According to optB88-vdW//r²SCAN+rVV10, the reaction C5H9O2* + H2 → tBuCOOH + H* at a full inhibitor layer of pivalic acid (bound by tBuCOOH + OH* → C5H9O2* + H2O; 3.6 per nm²) on non-crystalline Al2O3 with 7.2 surface OH groups per square nanometer (1.11 nm² periodic slab model) (remark: r2SCAN+rVV10 missed its lab check on layers' densities and losses; one patch of a glass that a learned potential made; the slab has a lower form) has a reaction energy from the separated reactants to the adsorbed products of 0.99 eV, a reaction energy to the fully separated products, referenced to the separated reactants of 2.39 eV and a ΔE_des (gaseous product) of 1.40 eV.
According to PBEsol, substitutional Ga on the Rh site at the 1/2⟨110⟩ 60° dislocation in Rh (Fm-3m) (b = 1/2⟨110⟩, line direction ⟨110⟩, slip plane (111), defect spacing of 8.0 Å along the line) has a nearest-neighbor distance of Ga at the dislocation core of 2.51 Å, a q_Löwdin(Ga) at the dislocation core of -0.70 e, a separation between the most favourable binding site and the centre of the dislocation core of 3.0 Å and an excess Voronoi volume of its most stable site in the clean dislocation core of -2.5 %.
According to optB88-vdW//r²SCAN+rVV10, an inhibitor layer of 1-hexyne (bound by BuCCH → C6H9* + ½ H2) on bare TiN(100) surface (1.78 nm² periodic slab model) (remark: r2SCAN+rVV10 missed its lab check on layers' densities and losses; its electronic state is in doubt) has a differential reaction energy per molecule between coverages of 0 and 0.6 nm⁻² of -0.74 eV, a differential reaction energy per molecule between coverages of 0.6 and 1.1 nm⁻² of -0.89 eV, a differential reaction energy per molecule between coverages of 1.1 and 1.7 nm⁻² of -0.90 eV, a differential reaction energy per molecule between coverages of 1.7 and 2.2 nm⁻² of -1.01 eV, a differential reaction energy per molecule between coverages of 2.2 and 3.4 nm⁻² of -0.98 eV and a differential reaction energy per molecule between coverages of 3.4 and 3.9 nm⁻² of -0.50 eV.
According to PBE0-D3(BJ), the gas-phase reaction BMe2(vinyl) → BHMe2 + C2H2 (remark: not checked against measurements) has a one-step enthalpic barrier at 298 K of 221.7 kJ mol⁻¹ and a S_TS − S_reactants at 298 K and 1 bar, single step of -14 J/(mol K).
At the PBE0-D3(BJ) on r²SCAN+rVV10 geometries level, the reaction Si-O + H2O → Si-OH + H-O of one molecule with one Si-O bond in borophosphosilicate glass with three B and two P to 14 Si (modelled as Si28B6P4O75) (at one 1.64 Å bond picked as typical, with the attacked Si bonded to 4 O, and the leaving O to 2 Si at an angle of 128° to the bond) (remark: barely checked against measurements; the glass is a bond-switching model; probably about 0.2 eV too low, to judge by coupled cluster on molecules; a higher saddle may lie on the way) shows a TS energy (relative to the isolated molecule and bare glass) of 1.31 eV and an activation energy E_a from the lowest-energy pre-reaction state at the bond of 1.75 eV.
At the ωB97M-V/SMD//B3LYP-D4 level, the third intermediate in the aqueous cleavage of the Si-Sn bond of Si(OH)3-SnH3 (a cluster model of SiGeSn) by water (3 further explicit waters, in pure water, associative path; at this point: with the bond broken and a new group on the center) shows an IAO partial charge of the central Si of 1.90 e and an IAO charge on the leaving Sn of -0.07 e.
At the transition-state theory on r²SCAN+rVV10 level, the reaction SiCl4 → SiCl3* + Cl* on dehydrated amorphous SiO2 with 1.4 free OH groups per nm² and strained, exposed Si atoms (10 Pa gas pressure, 1.45 nm² cell) (remark: this method missed its lab check on sticking probabilities; one patch of a glass that a learned potential made; the slab has a lower form; with estimated vibrations) shows a log₁₀ of the net reaction rate per surface site (s⁻¹) at 150 °C, side reactions ignored of -6.2, a log₁₀ of the net reaction rate per surface site (s⁻¹) at 250 °C, side reactions ignored of -5.0, a log₁₀ of the net reaction rate per surface site (s⁻¹) at 350 °C, side reactions ignored of -4.2 and a log₁₀ of the net reaction rate per surface site (s⁻¹) at 450 °C, side reactions ignored of -3.6.
According to ωB97M-V//PBE0-D3(BJ) in PySCF, the gas-phase reaction SeH(iBu) → SeH2 + Me2C=CH2 (remark: not checked against measurements) has a ΔrH(298 K) of 67.4 kJ mol⁻¹.